With harmonic transition-state theory on RPBE//rev-vdW-DF2, we obtain for the reaction Ru(C6H6)(tmm)* → Ru(cyclo[CCHCHCHCHCH])(tmm)* + H* on Ru(0001) precovered with 10.1 O per nm² (1.59 nm² cell, tmm: trimethylenemethane) (remark: may be too fast, as any rise to the separated fragments isn't counted; the reactant is unbound in this method, so this means little) a log10 of the forward rate constant in s⁻¹ (200 °C) of 2.6, a log10 of the forward rate constant in s⁻¹ (300 °C) of 4.4 and a log10 of the forward rate constant in s⁻¹ (400 °C) of 5.8.
With G0W0@ωB97X-D3(BJ)//ωB97X-D3(BJ), we obtain for gaseous PdF(hfac) (name: fluoro(hexafluoroacetylacetonato)palladium) (remark: not checked against measurements) a binding energy of occupied level 19 (counted from the highest, with levels of like energy grouped) of 19.3 eV, a binding energy of occupied level 20 (counted from the highest, with levels of like energy grouped) of 21.0 eV, a binding energy of occupied level 21 (counted from the highest, with levels of like energy grouped) of 21.7 eV, a binding energy of occupied level 22 (counted from the highest, with levels of like energy grouped) of 22.7 eV, a binding energy of occupied level 23 (counted from the highest, with levels of like energy grouped) of 24.4 eV and a binding energy of occupied level 24 (counted from the highest, with levels of like energy grouped) of 25.3 eV.
With DFT-PBEsol, we obtain for the band of the Sn-O stretch of OH bonded to Sn (one mode per cell) at the reacting site after the step Sn-O-H* + HfCl4 → Sn-O-HfCl3* + HCl (earlier: SnCl4 binds at O-H and loses Cl as HCl, then H2O replaces the grafted group's Cl with OH, releasing HCl (three times)) on hydroxylated (101) face of α-cristobalite SiO₂ with 4.9 OH nm⁻² present as single silanols (1.6 nm² cell) (remark: the product may have lower forms) a mean length of the stretching bonds of 1.961 Å.
Calculations on Ge incorporated on the Y sublattice paired with a vacancy on the O sublattice in cubic yttrium(III) oxide (Ia3̄, No. 206) (in its lowest form at each charge) with DFT-HSE06 (remark: an unsure charge correction; energies and stresses disagree on it; its two charges lie on unlike sites or axes; not checked against measurements) yield a pressure coefficient of the transition level's height above the valence band (+3/+1) of 1 meV/GPa and a pressure coefficient of the transition level's depth below the conduction band (+3/+1) of 28 meV/GPa.
Calculations on the gas-phase protolysis Ti(CH3)2Cp2 + N2H4 → Ti(NH2NH)(CH3)2Cp + CpH with ωB97X-D3(BJ) yield a reaction entropy at 298 K and 1 bar of 33.3 J/(mol K) and a zero-point contribution to the reaction enthalpy of -12.0 kJ/mol.
With rev-vdW-DF2, we obtain for the band of the wag of BH2 bonded to two Ge (one mode per cell) at the reacting site after the step B2H6(g) → BH3* + BH3(g) (at two bonded surface atoms (bare Ge and bare Ge)) on otherwise H-terminated Si(110) (1.3 nm² cell) (remark: the product may have lower forms) a harmonic wavenumber of 673 cm-1.
Calculations on an O atom (neighbours Zn at 1.92 Å (which has 4 O), Zn at 1.94 Å (4 O), Zn at 1.99 Å (4 O), Zn at 2.03 Å (4 O)) in a-Ga-Zn-O (cation ratio Ga:Zn = 1:5) (defect-free, quenched sample 6, 1 eV broadening, energy scale calibrated to ZnO's measured peak) with LAK with a full core hole on r2SCAN geometries (remark: such values missed their lab check; a learned potential made the glass) yield an onset of the O K-edge absorption (where the cross-section reaches 0.25 Mb) of 532.36 eV, a centroid of the O K-edge absorption (over 528 to 548 eV) of 538.36 eV, a peak energy of the O K-edge absorption (1st of 3 peaks) of 534.9 eV, a peak energy of the O K-edge absorption (2nd of 3 peaks) of 536.9 eV and a peak energy of the O K-edge absorption (3rd of 3 peaks) of 542.4 eV.
With HSE06 ΔSCF on r2SCAN+rVV10 geometries, we obtain for a C atom (bonded to 3 H and C) of intact adsorbed AlH3(NEtMe2) on (0001)-oriented α-Al₂O₃ with its surface hydroxylated to 15.3 bridging OH per nm² (coverage 0.73 per nm²) (remark: not checked against measurements) a core-level C 1s binding-energy shift (relative to C bonded to 3 H and C in gaseous AlH3(NEtMe2)) of -1.04 eV.
With PBEsol ΔSCF on r2SCAN+rVV10 geometries, we obtain for a Sb atom (in C4H10O2Sb; bonded to 2 O, and to N of the surface) of the adsorbed product of the step N-H* + Sb(OEt)3 → N-Sb(OEt)2* + EtOH on (0001) surface of β-Si₃N₄ with NH₂ and NH coverages of 6.0 and 6.0 nm⁻² (coverage 0.67 per nm²) (remark: not checked against measurements; the product may have lower forms; less sure, as electrons probably drifted into a level that the hole pulls down) a core-level Sb 3d5/2 binding-energy shift (relative to Sb bonded to 3 O in gaseous Sb(OEt)3) of -1.84 eV.
Calculations on an O atom (bonded to 2 Ga and 1 Zn at 1.83 to 2.07 Å) in amorphous Ga-Zn oxide (Ga:Zn = 5:1) (defect-free, quenched sample 3) with DFT-r2SCAN (remark: such values missed their lab check; a learned potential made the glass) yield a quadrupole coupling C_Q of ¹⁷O of 4.74 MHz and a field-gradient asymmetry η of 0.65.
With ωB97M-V//ωB97X-D3(BJ), we obtain for the gas-phase OA reaction Ir(hfac)(CO)₂ + HI ⟶ IrH(hfac)I(CO)₂ (hfac: hexafluoroacetylacetonate) (remark: this method missed its lab check on transition metals' reaction enthalpies; the path may end in a higher isomer of the product) a reaction enthalpy at 298 K of -71.0 kJ/mol, a Gibbs energy of reaction at 100 °C and 1 bar of -10.7 kJ/mol, a Gibbs energy of reaction at 200 °C and 1 bar of 6.1 kJ/mol, a Gibbs energy of reaction at 300 °C and 1 bar of 22.9 kJ/mol and a Gibbs energy of reaction at 400 °C and 1 bar of 39.6 kJ/mol.
With r2SCAN+rVV10, we obtain for an unsupported 2-cation-layer slab model of the rutile (P42/mnm) SnO₂ (101) surface (bare) (remark: not checked against measurements) a mean bond length of O bound to 2 cations (at the surface) of 1.97 Å, a mean Bader charge of O bound to 2 cations (at the surface) of -1.19 e, a mean bond length of O bound to 3 cations (at the surface) of 2.11 Å and a mean Bader charge of O bound to 3 cations (at the surface) of -1.28 e.
Calculations on the gas-phase dissociative ionization e⁻ + Te(NH2)(OtBu) → Te(NH2)⁺ + OtBu + 2 e⁻ with r2SCAN-D4//ωB97X-D3(BJ) (remark: not checked against measurements; a ground state's spin is unsure) yield a thermochemical threshold energy at 0 K of 10.28 eV.
With ωB97M-V/SMD//B3LYP-D4, we obtain for the aqueous SiH₂(GeH₃)-GeH₃ + HF + H₃O⁺ reaction (Si–Ge cleavage, SiGe cluster model) (3 further explicit waters, etchant at 1 mol/L, its parts already together, associative path) (remark: this method missed its lab check; no saddle was found, so a constrained structure stands in for it) a Gibbs energy of the first transition state relative to the separated reactants (Si-F forms and H transfer, 25 °C) of 109.7 kJ/mol.
With DFT-PBEsol, we obtain for an adsorbed Ni monomer on ML 1T-SnS₂ (remark: the same calculation in r2SCAN+rVV10 missed its lab check on barriers) a hopping diffusion barrier in the easiest direction of 1.448 eV.
Calculations on the 13 O atoms (those within 4 Å of the defect) at interstitial H (charge -1; as H on metal; nearest metals Ga at 1.6 Å, Ga at 2.3 Å, Ga at 2.4 Å, Ga at 2.9 Å and In at 3.2 Å) in amorphous In-Ga oxide (In:Ga = 1:5) with DFT-r2SCAN (remark: not checked against measurements; a learned potential made the glass; usually not the lowest form at this charge; without the cell's charged background, about 0.2 eV higher per unit of positive charge) yield a mean initial-state O 1s binding-energy shift (relative to the same atoms without the defect) of 0.00 eV.